Co<sub>3</sub>NiCu<sub>3</sub> (space group I4mm) / r²SCAN / formation energy from the elements 0.1 eV atom⁻¹
TiNiSi-type MnCoGe / GGA-PBEsol / formation energy from the elements -0.2 eV atom⁻¹
Ba<sub>2</sub>Pt<sub>3</sub> (space group Cmce) / PET-OMAD-S (machine-learned potential) / formation energy from the elements -0.7 eV atom⁻¹
Cu<sub>2</sub>InAlTe<sub>4</sub> (space group I-42m) / HSE / formation energy from the elements -0.5 eV atom⁻¹
Li<sub>2</sub>PtBr<sub>6</sub> (space group P-31m) / rVV10 / formation energy from the elements -1.1 eV atom⁻¹
W<sub>2</sub>Se<sub>3</sub>Te (space group P2/m), atomically thin sheet, number of layers: 1 / HSE06+D3(BJ) (remark: doubtful: it includes the strain energy of another functional's geometry) / formation energy from the elements -0.3 eV atom⁻¹
Fr<sub>2</sub>RbLuF<sub>6</sub> (space group Fm-3m) / vdW-DF2 (remark: doubtful: it includes the strain energy of another functional's geometry) / formation energy from the elements -3.6 eV atom⁻¹
ScMo<sub>2</sub>Al<sub>4</sub> (space group I4/mmm) / r²SCAN / formation energy from the elements -0.4 eV atom⁻¹
BaSbO3 (space group C2/m) / OFR2 (remark: doubtful: it includes the strain energy of another functional's geometry) / formation energy from the elements -2.1 eV atom⁻¹
BaCoGe (space group P4/nmm) / HSE (remark: doubtful: it includes the strain energy of another functional's geometry) / formation energy from the elements -0.2 eV atom⁻¹
Ti<sub>2</sub>Ag<sub>5</sub> (space group I4/mmm) / r2SCAN+rVV10 (remark: doubtful: it includes the strain energy of another functional's geometry) / formation energy from the elements 0.0 eV atom⁻¹
Pb<sub>4</sub>SnSe<sub>2</sub>STe<sub>2</sub> (space group Amm2) / r²SCAN / formation energy from the elements -0.5 eV atom⁻¹
AlB<sub>2</sub>N<sub>2</sub>P (space group P3m1) / HSE (remark: doubtful: it includes the strain energy of another functional's geometry) / formation energy from the elements -0.5 eV atom⁻¹
Na<sub>4</sub>MgSiGeSe<sub>6</sub> (space group P1) / SevenNet-l3i5 (machine-learned potential) / formation energy from the elements -0.9 eV atom⁻¹
Sc<sub>3</sub>C (space group R-3m) / r2SCAN+rVV10 (remark: doubtful: it includes the strain energy of another functional's geometry) / formation energy from the elements -0.4 eV atom⁻¹
V<sub>4</sub>SnC<sub>2</sub>Se (space group P-6m2) / r²SCAN / formation energy from the elements -0.5 eV atom⁻¹